Computed values

Q: What does r²SCAN+rVV10//rev-vdW-DF2 give for the reaction SiCl2F* → SiCl2* + F* on Si-terminated hexagonal MoSi2(10-11) (remark: not checked against measurements)?
A: The energy change of the surface reaction, each species adsorbed on its own is -0.27 eV.

Task: estimate the rev-vdW-DF2//r²SCAN+rVV10 result for the reaction Hf(NMe2)4 → Hf(NMe2)3* + NMe2* (Hf(NMe2)4 = tetrakis(dimethylamido)hafnium) at a full inhibitor layer of trimethylamine (bound by NMe3 → C3H8N* + ½ H2; 3.4 per nm²) on bare (110) face of tungsten (1.48 nm² cell) (remark: not checked against measurements; the inhibitors move aside, over an unknown barrier).
Answer: ΔE_rxn (separated reactants → adsorbed products) 2.17 eV

Q: What does r²SCAN+rVV10//rev-vdW-DF2 give for CH3CH(CH3)OH* → CH3C(CH3)OH* + H* on Ru(0001) (remark: not checked against measurements)?
A: The energy change of the surface reaction, each species adsorbed on its own is -0.24 eV.

Task: estimate the optB88-vdW//rev-vdW-DF2 result for BN(C(CH3)(NCH3))(CH3)_ad → Me-amd_ad + B_ad at the nickel (111) surface (Me-amd: N,N'-dimethylacetamidinate) (remark: not checked against measurements).
Answer: energy change of the surface reaction, each species adsorbed on its own 1.31 eV

Task: estimate the rev-vdW-DF2 result for the elementary step SiClI3* + * → SiI3* + Cl* on C54-TiSi2(111) with Si termination (remark: not checked against measurements).
Answer: energy change of the surface reaction, each species adsorbed on its own -0.97 eV

Q: What does RPBE//r²SCAN+rVV10 give for the reaction WF6 → WF5* + F* (dissociative adsorption) on Mo(110) surface, no adsorbates or surface termination groups (1.12 nm² cell) (remark: not checked against measurements)?
A: The energy of the product at the best site found, relative to the separated reactants is -1.66 eV.

Q: What does RPBE//rev-vdW-DF2 give for the reaction iPr-amd* → CH3CH(CH3)NC(CH2)NCH(CH3)CH3* + H* on Si-terminated CoSi2(111) (iPr-amd: N,N'-diisopropylacetamidinate) (remark: not checked against measurements)?
A: The energy change of the surface reaction, each species adsorbed on its own is 0.30 eV.

Task: estimate the optB88-vdW//r²SCAN+rVV10 result for the reaction [C5HF6O2]* + Hf(NMe2)4 → NMe2* + [C5HF6O2]Hf(NMe2)3 (Hf(NMe2)4 = tetrakis(dimethylamido)hafnium) at a full inhibitor layer of hexafluoroacetylacetone (enol) (bound by Hhfac + NH2* → C5HO2F6* + NH3; 1.7 per nm²), less one molecule per cell, on amorphous Si3N4, surface groups: 4.3 NH2/nm² + 4.3 NH/nm² (1.16 nm² cell) (remark: not checked against measurements; its edge-sharing tetrahedra may be unusually reactive; one patch of a glass that a learned potential made; the slab has a lower form).
Answer: ΔE_rxn (separated reactants → adsorbed products) -2.11 eV and energy of the separated products relative to the separated reactants -0.79 eV

Task: estimate the optB88-vdW//rev-vdW-DF2 result for the reaction Sc(CH3CH(CH2)CH3)Cp2* + H* → ScCp2* + CH3CH(CH3)CH3* on Al/Sc-terminated Al3Sc(111) (remark: this method puts whole depositions too far uphill; a pose with a barely broken bond is lower).
Answer: energy change of the surface reaction, each species adsorbed on its own -0.74 eV

Q: What does rev-vdW-DF2 give for the reaction ZrCpCl2* → ZrCpCl* + Cl* on Si-terminated ZrSi2(021) (axes c < a < b) (remark: this method puts whole depositions too far uphill)?
A: The energy change of the surface reaction, each species adsorbed on its own is 0.08 eV.

Task: estimate the r²SCAN+rVV10 result for the reaction OH* + phenol → OPh* + H2O on a-Al2O3 (7.2 OH/nm²) (1.11 nm² cell) (remark: not checked against measurements; one patch of a glass that a learned potential made; the slab has a lower form).
Answer: ΔE_rxn (separated reactants → adsorbed products) -0.79 eV

Task: estimate the optB88-vdW//r²SCAN+rVV10 result for the reaction Et2S → C2H5S* + C2H5* (Et2S = diethyl sulfide) on bare (111) face of copper (0.88 nm² cell) (remark: not checked against measurements).
Answer: adsorbed-product state energy with respect to the isolated reactants (with annealing of the surface) -0.72 eV

Q: What does HSE06-D3(BJ)//r²SCAN+rVV10 give for the reaction N-H* + SiMe3(NMe2) → N-SiMe3* + HNMe2 (SiMe3(NMe2) = (dimethylamino)trimethylsilane) on AlN(0001), with NH2 on three in four of the top Al atoms and NH3 on the rest (1.00 nm² cell) (remark: not checked against measurements; the polar slab has an unscreened field)?
A: The ΔE_rxn (separated reactants → adsorbed products) is 0.15 eV, the energy of the separated products relative to the separated reactants is 0.60 eV and the ΔE_des (gaseous product) is 0.45 eV.

Task: estimate the optB88-vdW//rev-vdW-DF2 result for the reaction Ta(N(CH3)2)2(NH)* + H* → Ta(N(CH3)2)(NH)* + HN(CH3)2* on N-terminated ε-TaN(10-11) (remark: this method puts whole depositions too far uphill).
Answer: energy change of the surface reaction, each species adsorbed on its own 1.24 eV

Q: What does r²SCAN+rVV10 give for the reaction Ru(PhEt)(Et-chd) → Ru(PhEt)* + Et-chd (Ru(PhEt)(Et-chd) = (1-ethyl-1,4-cyclohexadiene)(ethylbenzene)ruthenium) on Cu2O(100) surface bearing 5.6 bridging OH groups per nm², representing the native oxide of copper (1.43 nm² cell) (remark: not checked against measurements)?
A: The energy of the separated products relative to the separated reactants is 0.82 eV.

Task: estimate the RPBE//rev-vdW-DF2 result for the reaction Ti(CH3)Cl3* → Ti(CH2)Cl3* + H* on N/Ti-terminated TiN(100) (remark: this method puts whole depositions too far uphill).
Answer: energy change of the surface reaction, each species adsorbed on its own 0.99 eV

Task: estimate the rev-vdW-DF2 result for the reaction CH3CH(CH3)NCHCHNC(CH)CH3* → CH3C(CH)NCHCHNC(CH3)CH3* + H* on Al/Ni-terminated NiAl(110) (remark: not checked against measurements).
Answer: energy change of the surface reaction, each species adsorbed on its own 0.37 eV

Q: What does optB88-vdW//r²SCAN+rVV10 give for the reaction O-H* + HfCp2Me2 → O-Hf(C5H5)Me2* + CpH (HfCp2Me2 = bis(cyclopentadienyl)dimethylhafnium) on a-SiO2 (4.1 OH/nm²) (1.45 nm² cell) (remark: not checked against measurements; one patch of a glass that a learned potential made; the slab has a lower form)?
A: The ΔE_rxn (separated reactants → adsorbed products) is -1.27 eV, the energy of the separated products relative to the separated reactants is -0.75 eV and the ΔE_des (gaseous product) is 0.52 eV.

Q: What does RPBE//rev-vdW-DF2 give for SiHCl* → SiH* + Cl* on Rh(211) (remark: not checked against measurements)?
A: The energy change of the surface reaction, each species adsorbed on its own is -1.22 eV.

Q: What does RPBE//r²SCAN+rVV10 give for the reaction Cl* + H* → HCl(g) (recombinative desorption) at neighbouring atoms of two dimers in one row (Si-Cl and Si-H) on Si(001)-2×1 with H background coverage around the reaction site and one Ge surface atom at the nearest like site not bonded to that site (2.36 nm² cell) (remark: not checked against measurements)?
A: The reaction energy including product desorption is 2.75 eV, the ΔE(ads. products), pre-desorption reaction energy is 2.83 eV and the desorption energy of the volatile product is -0.08 eV.

Task: estimate the RPBE//r²SCAN+rVV10 result for the reaction O-H* + HfCl4 → O-HfCl3* + HCl (first ligand exchange) on hydroxylated wurtzite ZnO(0001) surface with a bridging OH density of 5.6 nm⁻² (1.08 nm² cell) (remark: not checked against measurements; the polar slab has an unscreened field).
Answer: overall reaction energy, from separated reactants to separated products -0.82 eV and reaction energy ΔE, separated reactants → separated products, at the most favorable site found -1.36 eV

Q: What does r²SCAN+rVV10 give for the etch step (*NH)2(*O)SiF + HF(g) → (*NH)(*O)SiF2 + *NH2 (HF breaking the Si-N back bond) on NH2/OH/NH-terminated a-Si2N2O (1.7, 3.4 and 3.4 groups/nm², respectively) (at the Si that starts bonded to F at 1.59, O at 1.64, N at 1.69 and N at 1.71 Å, whose 1.71 Å bond breaks, 1.18 nm² cell) (remark: not checked against measurements; its edge-sharing tetrahedra may be unusually reactive; one patch of a glass that a learned potential made; one site of one small amorphous model; the surface is metastable, as it has a lower form)?
A: The reaction energy from separated reactants to product is -1.32 eV.

Task: estimate the rev-vdW-DF2 result for Mo(OH)Cl4* → MoOCl4* + H* on the Mo/N-terminated β-Mo2N(001) surface (remark: this method puts whole depositions too far uphill).
Answer: energy change of the surface reaction, each species adsorbed on its own -0.46 eV

Task: estimate the r²SCAN+rVV10//rev-vdW-DF2 result for dissociation of adsorbed N(CH3)2 into adsorbed CH3NCH2 and an adsorbed H atom on Si-terminated PtSi(011) (axes b < a < c) (remark: not checked against measurements).
Answer: energy change of the surface reaction, each species adsorbed on its own -0.12 eV